DFT results

Compound	Space group	Theory	Remark	Result
tetragonal vanadium copper germanide (VCuGe2)	P4/nmm, No. 129	r2SCAN	-	4p-projected electron count per Ge site in the occupied bands 2.9; band center ε_4p − EF of occupied Ge states -4.25 eV
tetragonal CaIrPtGa2 intermetallic	P4/nmm, No. 129	r2SCAN	-	optical dielectric constant (real part, 633 nm) -8.1; Im(ε) at 633 nm 20
Ti7W6O30	P1	r²SCAN+U	-	log-log slope of magnetic moment versus volume 0.06; hydrostatic bulk modulus 92.5 GPa
LaFe6Al6	Immm	r2SCAN	metallic, and in good metals electrons carry most of the heat	bulk modulus divided by modulus of rigidity 1.44; longitudinal elastic wave velocity (vl) 6.25 km s⁻¹; vt 3.75 km s⁻¹; average speed of sound 4.15 km s⁻¹; Debye temperature TD 503 K; minimal lattice thermal conductivity (k_min) 1.3 W/m·K
orthorhombic Ca2In3 intermetallic	Fdd2, No. 43	r2SCAN	-	bulk elastic modulus 40 GPa
monoclinic La4PtAsTe2	P2/m, No. 10	r²SCAN+rVV10	-	stiffness matrix element C44 38.5 GPa; stiffness matrix element C55 33.2 GPa; stiffness matrix element C66 24.4 GPa; stiffness matrix element C15 -2.8 GPa; stiffness matrix element C25 11.0 GPa; stiffness matrix element C35 4.4 GPa
CaMgZn	Cmcm	r2SCAN	-	unscreened Drude plasma frequency ħω_p 5.38 eV; unscreened plasma energy (minimum over polarisation directions) 4.86 eV; lowest plasmon frequency 10.83 eV; plasmonic FOM (−Re ε/Im ε) at 633 nm 1.3; absorptance averaged over the solar spectrum in the opaque limit 24 %; visible light transmittance of a 10 nm film 35 %
monoclinic AuSn6Se3S2	C2/m, No. 12	r²SCAN+rVV10	-	5d-projected electron count per Au site in the occupied bands 9.6; band center ε_5d − EF of occupied Au states -5.37 eV; 5s-projected electron count per Sn site in the occupied bands 1.8; band center ε_5s − EF of occupied Sn states -6.58 eV; 5p-projected electron count per Sn site in the occupied bands 1.9; 4p-projected electron count per Se site in the occupied bands 4.4
Sr2CuGe2	C2/m	r2SCAN	-	optical dielectric constant (real part, 633 nm) 7.0; Im(ε) at 633 nm 12
MgPTe3	C2/m	r²SCAN+rVV10	-	electron effective mass m* 0.45 m₀
pyrochlore Lu2Ru2O7	-	r2SCAN	-	valence-band separation Ev1 − Ev2 within the VBM spin channel 0.02 eV
tetragonal CeCm(PO4)2	I-4m2, No. 119	r²SCAN+U	-	total magnetic moment 6 μB per formula unit; magnetic polarization J 0.44 T